Simulation summary

crystal & system & theory & remark & ⁶⁷Zn quadrupole coupling constant (C_Q) [MHz] \\
\hline
low-density a-InGaZnO$_{4}$ model with ρ = 5.53 g·cm⁻³ & Zn atom (bonded to 5 O; 3.64 Å from the defect) at an O vacancy holding one H (charge +1; as H on metal; the missing O was bonded to 2 In and 1 Zn; nearest metals In at 2.1 Å, In at 2.1 Å, Zn at 2.7 Å, Zn at 3.6 Å and Zn at 3.6 Å) & HSE06 on r2SCAN geometries & such values missed their lab check; a learned potential made the glass & -14.7 \\